When the (10-11) surface of Ni2H [P-3m1] (9.6 Å film) is calculated with MVS, the density of electronic states g(E) within roughly 0.2 eV on either side of the Fermi level is 1.348 states/eV per atom, the electron spin polarization in an energy window around EF is -77.50 % and the highest spin moment of any atom is 0.770 μB.
We ran DFT (PBEsol) on neutral antisite gold on the palladium sublattice (site 3 of 3) in Fe2Pd5Au [No. 55] (32 atoms/cell) and found that its density of electronic states g(E) within roughly 0.4 eV on either side of the Fermi level is 1.022 states/eV per atom, its electron spin polarization in an energy window around EF is -63.91 %, its net spin magnetic moment per cell is 32.49 μB and its highest spin moment of any atom is 3.305 μB.
In experiments on bulk Fe2O3 (hematite, R-3c), the band gap is 2.2 eV. When the (100) surface of Rh2O3(II)-type Fe2O3 [Pbcn] (6.9 Å film) is calculated with DFT (LDA), the calculated band-gap energy is 0.0 eV.
We ran PET-MAD-S 1.6 (machine-learned potential) on the (100) surface of CaCu4Zn4 [I4/m] (8.2 Å film) (remark: doubtful: the cells may differ in a second way, such as a distortion that only some of them made, so their differences needn't come from the stated change) and found that its surface energy γ is 0.8 J/m2.